Calculated properties

[PBEsol] (110)-oriented beta-Mg2P2O7 surface, 10.0 Å film: specific surface energy = 0.5 J/m2
[r2SCAN] CoNiSi2 (P21), (001) surface, 8.8 Å film (remark: doubtful: it includes the strain energy of another functional's geometry): specific surface energy = 1.4 J/m2
[LDA] KLaTi2O6 (I-42m), (100) surface, 10.9 Å film (remark: doubtful: it includes the strain energy of another functional's geometry): specific surface energy = 1.2 J/m2
[PET-OMat-S (machine-learned potential)] (100)-oriented SrPtGe3 surface (I4mm), 4.5 Å film: specific surface energy = 0.6 J/m2
[revPBE+D3] (100)-oriented Ga2AlPAs2 surface (I-4m2), 4.0 Å film (remark: doubtful: it includes the strain energy of another functional's geometry): specific surface energy = 0.8 J/m2
[PBEsol] (100)-oriented Cd2ZnS2Se surface (Imm2), 8.1 Å film: specific surface energy = 0.4 J/m2
[PET-OMAD-S (machine-learned potential)] (0001)-oriented WRu3 surface (P63/mmc), 8.6 Å film: specific surface energy = 2.7 J/m2
[PET-MAD-S 1.6 (machine-learned potential)] (100)-oriented ZrTiSn2 surface (Pmn21), 4.2 Å film: specific surface energy = 1.2 J/m2
[PBEsol] (010)-oriented ScAlN2 surface (C2/m), 6.0 Å film: specific surface energy = 2.7 J/m2
[PBEsol] (100)-oriented Ga3PAs2 surface (Pmn21), 5.9 Å film: specific surface energy = 0.8 J/m2
[LDA] (10-10)-oriented hexagonal close-packed Zn surface, 9.0 Å film (remark: doubtful: it includes the strain energy of another functional's geometry): specific surface energy = 1.5 J/m2 [experiment: Zn (P63/mmc): mean surface energy 0.83 J/m² (solid-vapor, at the melting point)]
[PBE] rock-salt PbTe (Fm-3m), (110) surface, 11.6 Å film: specific surface energy = 0.3 J/m2